Calculated properties

Calculations on interfacial P replacing Al in the CSL-matched Al3Sc(111)/AlN(000-1) interface with N-terminated wurtzite AlN (one solute atom per 1.16 nm², matched at 4:13 surface cells, rotated by 13.9°, AlN strained by 3.2% and 3.2%) with PBEsol (remark: the same calculation in r2SCAN missed its lab check; an idealized interface, with no sites tried inside the AlN; the fracture surfaces are metastable; the conductor would break within itself first) yield a Rice-Wang strengthening energy per solute atom (positive = strengthening, negative = embrittling), solute remaining on the Al3Sc surface of -0.98 eV.